{"compound": "betaII-Li2ZnSiO4", "method": "r2SCAN meta-GGA", "magnetization M [μ_B/atom]": 0.00}
{"compound": "Zn3BeTe4", "space_group": "P-43m", "method": "r²SCAN+rVV10 with independent particles and r²SCAN+rVV10's gap, where absorption reaches 1 per μm", "remark": "by direct transitions alone, 0.10 eV above the indirect gap", "photon energy at α = 1 × 10⁴ cm⁻¹ [eV]": 2.39}
{"compound": "Nb4C2PCl2", "space_group": "R3m", "system": "wavelength: 633, thickness: 10", "method": "r²SCAN+rVV10, for the best-conducting or the mean polarisation", "energy of the lowest-lying plasmon mode for the most conducting or the mean polarization [eV]": 9.22}
{"compound": "Ni2RhCdN", "space_group": "P4/mmm", "method": "r2SCAN meta-GGA", "V/N [Å³ per atom]": 12.0}